{"compound": "MnS2O6F2", "space_group": "P-3", "system": "neutral O vacancy, 33-atom cell, from the pure elements", "method": "r2SCAN", "remark": "doubtful: it includes the strain energy of another functional's geometry", "formation energy [eV]": 2.59}
{"compound": "Sr2Ag2ZrS5", "space_group": "C2/m", "system": "neutral Sr-site vacancy, 30-atom cell, from the pure elements", "method": "rev-vdW-DF2", "formation energy [eV]": 5.82}